Computed values

tetragonal BaPdCu$_{5}$P$_{2}$ (P4/mmm, tetragonal) was studied in HISS, where its density of states within about 0.4 eV of the Fermi level equals 0.172 states/eV per atom. Within r2SCAN meta-GGA, a Sr$_{Y}$ center (8-fold site) in orthorhombic Y$_{3}$TaO$_{7}$ (Cmcm, orthorhombic) (substituted fraction x = 1/12) is found to have a lattice constant a of 7.442 Å, a lattice constant b of 10.52 Å, a lattice constant c of 7.498 Å, a mean distance from the doped site to its 8 nearest neighbours of 2.603 Å and a change in volume per atom of 1.251 %. Within GGA-PBEsol, a Co$_{V}$ center (12-fold site) in monoclinic LaVOSe$_{2}$ (C2/m, monoclinic) (substituted fraction x = 1/6) is found to have a substitution energy of 2.1 eV. tetragonal BaPbCl$_{4}$ (101) (P4/mmm, tetragonal) (12.2 Å thick layer) was studied in v2-sregTM, where its computed band gap equals 3.4 eV. Within DFT-LDA, a neutral v$_{La}$ center (14-fold site) in orthorhombic La$_{5}$SnGe$_{2}$ (Fmmm, orthorhombic) (vs. pure elements, 32 atoms/cell) (remark: doubtful: it includes the strain energy of another functional's geometry) is found to have a formation energy of 1.6 eV. Within GGA-PBEsol, trigonal RaCd$_{2}$P$_{2}$ (11-20) (P-3m1, trigonal) (6.6 Å thick layer) is found to have a surface energy of 0.6 J/m2. Within vdW-DF-cx, tetragonal BaMg$_{2}$Si$_{2}$ (100) (I4/mmm, tetragonal) (13.8 Å thick layer) is found to have a work function of 2.6 eV. YNi3Cu9 (P-1) was studied in HSE06 hybrid DFT, where its density of states within about 0.4 eV of the Fermi level equals 0.328 states/eV per atom.